DFT results

r2SCAN gives ScTiCo₂ (space group No. 225) a shortest Sc–Co bond length of 2.65 Å and a shortest Ti–Co bond length of 2.65 Å. r2SCAN gives YPt2Ga2 (space group P4/nmm) an EFG Vzz (Y) of 4.94 ×10²¹ V/m² and an Y quadrupolar asymmetry parameter ηQ of 0.00.